Calculated properties

[LDA] Ti2Ag (I4/mmm), on the lattice of Ti2Cd: calculated Eg = 0.0 eV
[PBE0] CsCl-type CsBr (Pm-3m): calculated Eg = 6.4 eV; vs expt.: band gap 7.18 eV
[B3LYP] InScN2 (P-4m2), on the lattice of InGaN2: calculated Eg = 3.0 eV
[r2SCAN] TiAs (P63/mmc), on the lattice of TiS: calculated Eg = 0.0 eV
[PBE] cubic BAs (F-43m), -3% biaxial strain in the (001) plane: calculated Eg = 0.8 eV; vs expt.: unstrained BAs (F-43m): band gap 1.8 eV (approximate value)
[HSE06] vacancy-ordered double perovskite rubidium chloroplatinate (Fm-3m): calculated Eg = 3.3 eV
[HSE06@PBE] ordered Ga0.5Al0.5N (Pmc21): calculated Eg = 4.4 eV
[optB88-vdW] ordered HfTa0.5Nb0.5C2 (P4/mmm): calculated Eg = 0.0 eV